r²SCAN run on CaScAg₆ (space group C2/m) finished: unscreened Drude ħω_p = 4.63 eV, unscreened plasma energy (minimum over polarisation directions) = 4.05 eV, ħω of the lowest plasmon = 9.49 eV, −Re(ε)/Im(ε) at a wavelength of 633 nm = 0.49, solar energy absorption of an opaque layer = 35 %, T_vis of a 10 nm film = 35 %
r2SCAN+rVV10 shifted to the HSE06 gap run on RhSeF (space group P3m1) finished: refractive index perpendicular to the c axis at 589 nm = 3.58, refractive index along the c axis at 589 nm = 2.58
r2SCAN+U run on MgZn₂Ti₃O₈ (space group C2/m) finished: energy separation to the next valence band of the same spin = 0.00 eV
HSE run on Mn2AuI8 (space group C2/m) finished: calculated Eg = 0.00 eV
r2SCAN+rVV10 run on AuGeSe₃ (space group C2/m) finished: formation energy = -0.14 eV atom⁻¹
r²SCAN run on ScAlCr2S6 (space group R3) finished: saturation magnetic polarisation Js = 0.39 T
r²SCAN run on La3Ni2PtSn3 (space group P-62m) finished: Drude plasma frequency = 2.00 eV, rms electron group velocity at EF = 3.74 ×10⁵ m/s, ρ·λ = 47.1 ×10⁻¹⁶ Ω m², minimum plasma energy ħω_p = 1.52 eV, largest principal plasma frequency = 2.70 eV, resistivity scaling figure of merit ρλ for the best axis = 25.0 ×10⁻¹⁶ Ω m²
r²SCAN run on Mn₃Si₂Se₆ (space group P3̄1c) finished: volume = 22.5 A^3/atom
r2SCAN+U run on Cs₂KMnF₆ (space group I4/mmm) finished: saturation magnetic polarisation Js = 0.25 T
r²SCAN run on Nb₂NiPd (space group P4/mmm) finished: spectral extent of optical hyperbolicity = 0.00 eV, average interband dielectric loss factor ε″ over the 800–2500 nm band = 50
r²SCAN run on Pd12AgSn3 (space group P4/mmm) finished: CIE 1976 lightness = 83, a* value = -1, color parameter b* = 2, C* value in CIELAB color space = 2
r2SCAN+SOC run on LaYF6 (space group P42/m) finished: hole-band spin splitting = 0.00 meV, valence-band spin-splitting constant = 0.00 eV Å, SOC-induced conduction-band spin splitting = 0.00 meV, spin-splitting strength α in the conduction band = 0.00 eV Å